Calculations on Pb2RuNbO6 (No. 87) with LDA yield a density of states within about 0.4 eV of the Fermi energy of 0.334 states/eV per atom, a DOS spin polarization near EF of -41.35 % and a largest local spin magnetic moment μ_spin of 0.517 μB.

Calculations on Tl2CrV3O8 (C2/m) with PBE+U yield a mean atomic volume of 13.3 Å^3/atom.

With LDA, we obtain for NbVS3Te (No. 156) a calculated electronic band gap of 0.00 eV.

With rVV10, we obtain for boron phosphide (BP) (No. 194) a Voigt–Reuss–Hill shear modulus of 45.41 GPa, a VRH-averaged elastic modulus E of 111.7 GPa, an elastic constant C11 of 388.1 GPa, an elastic constant C12 of 102.3 GPa, an elastic constant C13 of -0.50 GPa and an elastic constant C33 of 29.38 GPa. Measurements on BP (F-43m) find a shear modulus of 136 GPa and a Young's modulus of 324 GPa.

Calculations on SnGe2 (No. 12) ((001) biaxial strain, ε = +3%) with PBEsol yield a cell length a of 14.36 angstrom, a b of 4.345 angstrom, a lattice constant c of 5.876 angstrom, a calculated density of 5.301 g cm⁻³, a mean nearest-neighbour distance of 2.553 angstrom and a shortest Sn–X distance (X in the first shell) of 2.657 angstrom.

With PBEsol, we obtain for TaWC (No. 156) (lattice parameters set to HfWC values) a mean nearest-neighbour distance of 2.161 angstrom and an average Ta-site bond length (3 nearest neighbors) of 2.197 angstrom.

With r2SCAN, we obtain for CaPb2 (P63/mmc) (-3% biaxial strain in the (0001) plane) a mean atomic volume of 32.8 Å^3/atom.

Calculations on Cs2RbInF6 (Fm-3m) with MACE-MPA-0 (machine-learned potential) yield a B0 of 29 GPa.